First-principles data

formula  space group  case  functional  mean outward relaxation of the nearest neighbours around the defect [Å]  maximum displacement of a host atom from its unrelaxed position [Å]
CsRb2Ag3As2  R-3m  neutral As vacancy, 32-atom cell  r²SCAN  0.002  0.297
Zr5TiN6  C2/m  neutral Zr vacancy (site 3 of 3), 36-atom cell  r²SCAN  0.077  0.138
In3GaAl4N8  P-4  neutral Ga-on-In antisite (site 2 of 2), 32-atom cell  r²SCAN  -0.142  0.144
monoclinic Ta2Hf3C5  #12  neutral carbon vacancy (site 2 of 3), 30-atom cell  r²SCAN  0.116  0.158
In8As3Sb5  R3m  neutral In vacancy (site 6 of 8), 48-atom cell  r²SCAN  -0.449  0.466
monoclinic Eu2SiS4  #11  neutral europium vacancy (site 1 of 2), 28-atom cell  GGA-PBEsol  0.076  0.247
hexagonal SnIn5Sr3Ba2  #187  neutral strontium vacancy (14-fold site), 33-atom cell  r²SCAN  -0.112  0.668
trigonal GaIn5TeSe5  #156  neutral indium vacancy (site 1 of 5), 36-atom cell  r2SCAN+D3(BJ)  -0.731  2.188
rhombohedral CeC3O6H3  #160  neutral hydrogen vacancy, 26-atom cell  GGA-PBEsol  0.016  0.128
orthorhombic Sc6YN7  #71  neutral scandium vacancy (site 1 of 3), 28-atom cell  r²SCAN  0.155  0.171
Zr2O  P312  neutral O vacancy (site 1 of 5), 36-atom cell  r²SCAN  0.025  0.047
tetragonal SnY2CaN  #123  neutral antisite yttrium on the calcium sublattice, 30-atom cell  r²SCAN  -0.038  0.039
tetragonal InScY2O  #123  neutral oxygen vacancy, 30-atom cell  r²SCAN  0.028  0.093
FrCuCl3  C2/c  neutral Cu vacancy, 30-atom cell  r²SCAN  0.357  0.494
cubic Co6Sc2B  #225  neutral scandium vacancy, 36-atom cell  r²SCAN  -0.150  0.150
tetragonal Cu2Pt2Y  #139  neutral platinum vacancy, 25-atom cell  r²SCAN  -0.055  0.106